low-density amorphous InGaZnO4 (4.75 g/cm³), Ga atom (bonded to 5 O at 1.86 to 2.01 Å), quenched structure 4, no defects by r2SCAN with semicore states (remark: such values missed their lab check; a learned potential made the glass; the sign means little, as η is near 1) → ⁷¹Ga quadrupole coupling constant (C_Q) -8.7 MHz